a 6-atom Mg cluster on the bare InP(110) surface (minimum-energy piled-up or vertical arrangement) was studied in r2SCAN+rVV10, where its shortest Mg-Mg distance within the cluster equals 2.97 Å, its shortest distance to a surface P atom equals 2.55 Å, its net Bader charge on the cluster equals 6.10 e, its net Hirshfeld spin moment on the cluster equals 1.4 μB and its adhesion energy against the free cluster frozen in this shape (positive if bound) equals 8.65 eV.
magnesium cluster containing 6 atoms, supported on ruthenium(0001) (minimum-energy piled-up or vertical arrangement) was studied in r2SCAN+rVV10 (remark: the program warned about an electronic state), where its shortest Mg-Mg distance within the cluster equals 2.95 Å, its shortest distance to a surface Ru atom equals 2.61 Å, its net Bader charge on the cluster equals 5.00 e, its net Hirshfeld spin moment on the cluster equals 0.0 μB and its adhesion energy against the free cluster frozen in this shape (positive if bound) equals 11.93 eV.
the Mg_6 cluster on a 1T-PtSe2 monolayer (most stable isomer lying flat on the surface) was studied in r2SCAN+rVV10 (remark: the flat form isn't level), where its shortest Mg-Mg distance within the cluster equals 2.82 Å, its shortest distance to a surface Se atom equals 2.54 Å, its net Hirshfeld spin moment on the cluster equals 0.0 μB and its adhesion energy against the free cluster frozen in this shape (positive if bound) equals 5.88 eV.